Calculated properties

Ti4InGa (C2/m), (100) surface, 13.5 Å film by PBEsol -> surface energy 2.37 J/m²
RuGa2Al6 (P31m), neutral Ga vacancy, 27-atom cell, from the pure elements by PET-MAD-S 1.6 (machine-learned potential) -> defect formation energy 0.91 eV
(111)-oriented Cu3Si surface (No. 221), 8.3 Å thick layer by PBEsol -> density of states within about 0.2 eV of the Fermi level 0.346 states/eV per atom
Co5Fe2Ni5 (No. 12) by PBEsol -> lattice constant a 10.38 Å, lattice constant b 3.504 Å, lattice constant c 7.735 Å, density 9.221 g/cm³, mean distance to the nearest neighbour 2.429 Å, β of the conventional cell 116.4 °
Al3Hf2Zr2 (No. 191), niobium atom occupying a zirconium lattice site, 1 of 12 replaced by HSE06 -> density of states within about 0.4 eV of the Fermi level 0.412 states/eV per atom
AlHO3Sr2 (No. 107), neutral vacancy on the hydrogen sublattice, supercell of 35 atoms by SCAN0 -> calculated gap between filled and empty levels 2.572 eV, net spin moment of the cell 1 μB, largest spin moment on one atom 0.040 μB
Mg2Se3Te3Zn4 (No. 8), bismuth atom occupying a tellurium lattice site (next to 4 Zn), 1 of 9 replaced by PBEsol (remark: doubtful) -> substitution energy 1.85 eV
AuBaGa2Mg (No. 44) by r2SCAN+SOC -> volume 23.5 Å³ per atom
CaHf4S8 (No. 166) by OFR2 -> density of states within about 0.4 eV of the Fermi level 0.309 states/eV per atom
(11-20)-oriented Cd3Mg2S4Te surface (No. 160), 8.3 Å thick layer by r²SCAN -> surface energy 0.42 J/m²
(101)-oriented BiGa2Sn2 surface (No. 139), 11.2 Å thick layer by r²SCAN -> mean distance to the nearest neighbour 2.776 Å, distance between the film's outermost nuclei 11.30 Å, shortest distance between two atoms 2.628 Å
D019 AlTi3, lead atom occupying a titanium lattice site, dopant: Pb, 16.7% by HSE06 -> calculated gap between filled and empty levels 0.000 eV